Computed values

orthorhombic PtPd<sub>2</sub>Fe (Fmmm), antiferromagnetic order between adjacent (010) planes
functional: DFT-r2SCAN
remark: doubtful: it includes the strain energy of another functional's geometry
total energy with respect to the ferromagnetically initialised solution: 147.2 meV per Fe atom

hexagonal iron monoantimonide (P6<sub>3</sub>/mmc), antiferromagnetic order between adjacent (10-10) planes
functional: LAK
remark: doubtful: it includes the strain energy of another functional's geometry
total energy with respect to the ferromagnetically initialised solution: -172.4 meV per Fe atom

cubic perovskite strontium ferrate(IV) (Pm-3m), antiferromagnetic order between adjacent (110) planes
functional: PW91
remark: doubtful: it includes the strain energy of another functional's geometry
total energy with respect to the ferromagnetically initialised solution: 156.5 meV per Fe atom

wolframite-type iron(II) tungstate, ISPIN = 1
functional: DFT-PBEsol
remark: doubtful
total energy with respect to the ferromagnetically initialised solution: 440.4 meV per Fe atom

cubic Fe<sub>2</sub>Hf (Fd-3m), antiferromagnetic order between adjacent (001) planes
functional: DFT-r2SCAN
remark: doubtful: it includes the strain energy of another functional's geometry
total energy with respect to the ferromagnetically initialised solution: 380.3 meV per Fe atom

cubic FeBaO<sub>3</sub>, ISPIN = 1
functional: BLYP
total energy with respect to the ferromagnetically initialised solution: 1230 meV per Fe atom

trigonal AlFe<sub>6</sub>Zr<sub>4</sub>Sb (P-3m1), antiferromagnetic order between adjacent (0001) planes
functional: WC
remark: doubtful: it includes the strain energy of another functional's geometry
total energy with respect to the ferromagnetically initialised solution: 11.13 meV per Fe atom

Fe3Sn (P63/mmc), spins alternating (0001) planes
functional: RPBE
remark: doubtful: it includes the strain energy of another functional's geometry
total energy with respect to the ferromagnetically initialised solution: 203.2 meV per Fe atom

cubic BiFePbBaO<sub>6</sub> (F-43m), ISPIN = 1
functional: DFT-PBE
remark: doubtful: it includes the strain energy of another functional's geometry
total energy with respect to the ferromagnetically initialised solution: 1298 meV per Fe atom

ScTa3Fe8 (P3m1), no spin
functional: DFT-r2SCAN
remark: doubtful: it includes the strain energy of another functional's geometry
total energy with respect to the ferromagnetically initialised solution: 434.1 meV per Fe atom

KNaFe4As4 (Cmmm), no spin
functional: DFT-PBEsol
remark: doubtful: it includes the strain energy of another functional's geometry
total energy with respect to the ferromagnetically initialised solution: 36.55 meV per Fe atom

FeNbS4 (P-6m2), no spin
functional: DFT-PBE
remark: doubtful: it includes the strain energy of another functional's geometry
total energy with respect to the ferromagnetically initialised solution: 159.0 meV per Fe atom